DFT results

Task: estimate the r2SCAN result for Al3O4 (P-3).
Answer: cell volume per atom 9.0 Å³ per atom

Q: What does r2SCAN give for CsRb2In6 (P4/mmm)?
A: The shear modulus μ is 8 GPa and the modulus of elasticity is 20 GPa.

Q: What does r2SCAN give for SrSmCrRuO6 (P2/c) (remark: 4f levels left out)?
A: The calculated direct band gap is 0.51 eV.

Task: estimate the r2SCAN result for Zn3MnVN4 (Pmn2_1).
Answer: calculated energy band gap 0.00 eV

Q: What does r²SCAN+rVV10 give for Ba2ZnTeO6 (Fm-3m)?
A: The shear modulus μ is 65 GPa and the modulus of elasticity is 169 GPa.

Task: estimate the r2SCAN result for Er2Mn2Fe15 (P6_3/mmc) (remark: 4f moments left out; the magnetic order is undecided).
Answer: magnetization M 2.36 Bohr magnetons per atom

Q: What does r²SCAN+rVV10 give for AlVSeS3 (P2_1/m) (remark: the magnetic order is undecided)?
A: The maximum local magnetic moment is 1.36 μ_B, the saturation magnetization is 0.13 T, the absolute value of the spin polarization at EF is 73 % and the ferromagnetic stabilization energy relative to the lowest competing magnetic order is 0.0 meV per magnetic atom.

Task: estimate the r²SCAN+U result for LiMnF3 (R3c).
Answer: shear modulus μ 32 GPa and modulus of elasticity 82 GPa

Task: estimate the r2SCAN result for NaRu2O4 (Pnma) (spin-restricted).
Answer: ρ 6.59 g cm⁻³, cohesive energy 4.85 eV atom⁻¹ and density of states at the Fermi level 0.481 per eV per atom

Task: estimate the r2SCAN result for the (001) surface of Be4Ni3Al5O16 (P1).
Answer: surface energy 1.99 J/m2

Q: What does r²SCAN+U+rVV10 give for CoSnO4 (Pnma) (remark: the magnetic order is undecided)?
A: The maximum local magnetic moment is 0.90 μ_B, the saturation magnetization is 0.18 T and the ferromagnetic stabilization energy relative to the lowest competing magnetic order is 0.0 meV per magnetic atom.

Task: estimate the r²SCAN+rVV10 result for InGaSe3 (Cc).
Answer: formation enthalpy -0.69 eV atom⁻¹